{"formula": "Sr2PdSn3 intermetallic", "sg": "Cm, no. 8", "xc": "HSE06", "elastic-constant Debye temperature TD [K]": 234.4}
{"formula": "CsMg4P2As", "sg": "P4/mmm, no. 123", "xc": "PBEsol", "elastic-constant Debye temperature TD [K]": 284.7}
{"formula": "Ca2BiSbO6", "sg": "C2/m, no. 12", "xc": "PBEsol", "elastic-constant Debye temperature TD [K]": 405.1}
{"formula": "InGa3P2Sb2", "sg": "P3m1, no. 156", "xc": "PBEsol", "elastic-constant Debye temperature TD [K]": 285.2}
{"formula": "TiNbMoGa intermetallic", "sg": "P4mm, no. 99", "xc": "HSE06", "elastic-constant Debye temperature TD [K]": 441.4}
{"formula": "TiIr2Al intermetallic", "sg": "I4/mmm, no. 139", "xc": "HSE06", "elastic-constant Debye temperature TD [K]": 445.4}
{"formula": "SrMg2Au intermetallic", "sg": "Cmcm, no. 63", "xc": "r2SCAN", "elastic-constant Debye temperature TD [K]": 229.0}
{"formula": "Zr5Nb3Pd2 intermetallic", "sg": "Amm2, no. 38", "xc": "PET-MAD-S 1.6 (machine-learned potential)", "elastic-constant Debye temperature TD [K]": 214.5}
{"formula": "scandium molybdenum boride (ScMo2B4)", "sg": "Immm, no. 71", "xc": "PBEsol", "elastic-constant Debye temperature TD [K]": 885.1}
{"formula": "potassium beryllium arsenide (KBe4As3)", "sg": "P4/mmm, no. 123", "xc": "PBEsol", "elastic-constant Debye temperature TD [K]": 374.2}
{"formula": "Sc3Zr intermetallic", "sg": "P4/mmm, no. 123", "xc": "LDA", "elastic-constant Debye temperature TD [K]": 322.1}
{"formula": "Sc4GeO8", "sg": "C2/m, no. 12", "xc": "MACE-MPA-0+D3(BJ) (machine-learned potential)", "elastic-constant Debye temperature TD [K]": 518.9}
{"formula": "lanthanum indium copper oxide (La3InCu4O8)", "sg": "R-3m, no. 166", "xc": "PET-OMAD-S (machine-learned potential)", "elastic-constant Debye temperature TD [K]": 288.5}
{"formula": "potassium aluminum indium telluride (K2AlInTe4)", "sg": "I-42m, no. 121", "xc": "LDA", "elastic-constant Debye temperature TD [K]": 183.0}
{"formula": "Ta2MoRh intermetallic", "sg": "P4/mmm, no. 123", "xc": "PBEsol", "elastic-constant Debye temperature TD [K]": 326.6}
{"formula": "lead lanthanum tin oxide (PbLa2SnO6)", "sg": "R3, no. 146", "xc": "PBEsol", "elastic-constant Debye temperature TD [K]": 289.1}
{"formula": "Pd2AuAl intermetallic", "sg": "P4/mmm, no. 123", "xc": "PBEsol", "elastic-constant Debye temperature TD [K]": 282.6}
{"formula": "Ga2AlSb2As", "sg": "Imm2, no. 44", "xc": "PET-OMat-S (machine-learned potential)", "elastic-constant Debye temperature TD [K]": 277.7}
{"formula": "MgY2Cu intermetallic", "sg": "P4/mmm, no. 123", "xc": "HSE06", "elastic-constant Debye temperature TD [K]": 292.7}
{"formula": "SrAgCu2 intermetallic", "sg": "R-3m, no. 166", "xc": "PBEsol", "elastic-constant Debye temperature TD [K]": 219.9}
{"formula": "CsRbK2ZnP2", "sg": "R3m", "xc": "PBEsol", "elastic-constant Debye temperature TD [K]": 158.9}
{"formula": "Ag2ZnGeS4", "sg": "I-42m, no. 121", "xc": "PBEsol", "elastic-constant Debye temperature TD [K]": 259.7}
{"formula": "Ca4TeSe3", "sg": "R-3m", "xc": "PBEsol", "elastic-constant Debye temperature TD [K]": 309.4}
{"formula": "CsRbH2", "sg": "R3m", "xc": "PBEsol", "elastic-constant Debye temperature TD [K]": 163.8}
{"formula": "magnesium mercury zinc telluride (MgHgZn2Te4)", "sg": "I-42m, no. 121", "xc": "PBEsol", "elastic-constant Debye temperature TD [K]": 182.2}
{"formula": "AlB3P3As", "sg": "Pm", "xc": "SevenNet-l3i5 (machine-learned potential)", "elastic-constant Debye temperature TD [K]": 636.1}
{"formula": "GaAl2B2As5", "sg": "R3m, no. 160", "xc": "PBEsol", "elastic-constant Debye temperature TD [K]": 419.4}
{"formula": "rubidium thallium tin chloride (RbTlSn2Cl6)", "sg": "R3, no. 146", "xc": "PBEsol", "elastic-constant Debye temperature TD [K]": 89.04}
{"formula": "RaB2H6", "sg": "R3m", "xc": "PBEsol", "elastic-constant Debye temperature TD [K]": 204.0}
{"formula": "RbNaCdSe2", "sg": "I-4m2", "xc": "PBEsol", "elastic-constant Debye temperature TD [K]": 160.3}
{"formula": "HfRhPdAg", "sg": "Pmmm", "xc": "HSE06", "elastic-constant Debye temperature TD [K]": 328.2}
{"formula": "calcium iridium boride (CaIr3B)", "sg": "Pm-3m, no. 221", "xc": "HSE06", "elastic-constant Debye temperature TD [K]": 410.2}